crystal  space group  case  method  remark  result  experiment
CHCC* dissociation to CH* and C2* on the Si-terminated CoSi2(111) surface at a precoverage of 8.1 O nm⁻²  -  surface cell area 1.12 nm²  r2SCAN+rVV10//rev-vdW-DF2  not checked against measurements; the surface itself rearranges; the layer rearranges into a lower form than its reference; an adsorbed state may be short-lived; the layer has a lower arrangement that the search missed; the search may have missed a lower arrangement of the layer; may include a further rebuilding of the surface  energy change of the surface reaction, each species adsorbed on its own 1.66 eV  -
Al-substituted rutile TiO2 (8-f.u. supercell, 2 Al_Ti, 1 oxygen vacancy)  -  lowest arrangement found, (110) film strained 50% of the way to the lattice of IrO2, space group Cm, the ideal rutile cell's axes a ≤ b, single domain at 0 K and fixed strain  LDA  the same calculation in r2SCAN+rVV10 missed its lab check; r2SCAN+rVV10 missed a lab check of how strain shifts anatase's soft mode; undoped rutile TiO2 comes out much too soft  induced OOP polarization at 1 MV/cm (dielectrically softer sense) 3.31 μC/cm²; energy stored per unit volume at a through-thickness field of 1 MV/cm of the softer polarity 1.71 J/cm³  -
zinc-blende BP  F-43m  -  r2SCAN+rVV10//rev-vdW-DF2  on a k-mesh that can miss the band edges  calculated band-gap energy 1.39 eV  band gap = 2.1 eV
SiF3I* → SiF3* + I* on C49 TiSi2(021) (Si-terminated, a < c < b setting)  -  -  harmonic transition-state theory on r2SCAN+rVV10//rev-vdW-DF2  the same calculation in rev-vdW-DF2 missed its lab check on barriers  log₁₀ of the forward rate constant k_f (s⁻¹) at 200 °C 9.0; log₁₀ of the forward rate constant k_f (s⁻¹) at 300 °C 9.6; log₁₀ of the forward rate constant k_f (s⁻¹) at 400 °C 10.0; log10 of the reverse rate coefficient in s⁻¹ per surface site at 300 °C, for unit coverages of the reacting species -3.9; log10 of the probability of reaction per surface impingement from the gas at 300 °C -4.1  -
CCHCHCHCCHCHC adsorbed on Rh(111) precovered with 3.0 I per nm²  -  1.01 nm² cell  RPBE//rev-vdW-DF2  the same calculation in rev-vdW-DF2 missed its lab check on clean surfaces  formation energy with CH4(g) and H2(g) as reference states 11.57 eV; adsorption energy difference from the bare surface (positive if weaker) 1.13 eV  -
the gas-phase dissociative electron attachment e⁻ + Zr(NH2)2 → Zr(NH2) + NH2⁻  -  -  ωB97M-V//ωB97X-D3(BJ)  not checked against measurements; a ground state's spin is unsure; spin-contaminated  0 K thermochemical threshold energy 3.57 eV  -
θ-Al2O3  -  Hf_Al-Si_Al pair, charge -1, Cs symmetry, atom: the defect's Si, with 4 O as neighbours  r²SCAN  -  largest eigenvalue of the on-site force-constant matrix (all other atoms held fixed) 28.1 eV/Å²; on-site IFC (intermediate axis, other atoms fixed) 25.1 eV/Å²; smallest eigenvalue of the on-site force-constant matrix with all other atoms held fixed 23.7 eV/Å²  -
amorphous HfO2 with 6.7 F/nm²  -  reaction Hf* + 4 F* + 2 HBr(g) → Hf vacancy + HfF2Br2(g) + 2 HF(g) at a top Hf atom (originally bonded to 5 F and 1 O), 1.19 nm² surface cell  rev-vdW-DF2//r2SCAN+rVV10  r2SCAN+rVV10 missed its lab check on which materials etch; one patch of a glass that a learned potential made; the surface is metastable, as it has a lower form  overall energy of reaction per atom etched 3.84 eV  -
C  Fd-3m  four-layer hexagonal inclusion on (111), for the two interfaces together  r²SCAN  -  expansion normal to the fault plane 0.114 Å  -
ALD surface step HI* + O* → OH* + I* on Ru(0001) with 11.8 nm⁻² of preadsorbed O  -  surface cell area 1.02 nm²  r2SCAN+rVV10//rev-vdW-DF2  the same calculation in rev-vdW-DF2 missed its lab check on clean surfaces' barriers  activation energy relative to the separately adsorbed reactants 0.38 eV; activation barrier for the back reaction starting from separately adsorbed products 1.71 eV; coverage-induced shift of the transition-state energy from its clean-surface value, both relative to the gas phase 1.78 eV  -
LuSi  Cmcm  Lu_i  r²SCAN  not checked against measurements; its lowest form is Lu on Si's site plus Si interstitial  defect formation energy (effective), E_f^eff, for the on-stoichiometry crystal at 300 °C 6.66 eV  -
an isolated pair of neutral Tc and Rh atoms  -  lowest electronic state found, spin-unrestricted  scalar-relativistic r2SCAN  -  total spin squared ⟨S²⟩ at an interatomic distance of 0.3 Å 0.00; total spin squared ⟨S²⟩ at an interatomic distance of 0.35 Å 6.00; total spin squared ⟨S²⟩ at an interatomic distance of 0.4 Å 0.00; total spin squared ⟨S²⟩ at an interatomic distance of 0.45 Å 2.30; total spin squared ⟨S²⟩ at an interatomic distance of 0.5 Å 6.06; total spin squared ⟨S²⟩ at an interatomic distance of 0.6 Å 12  -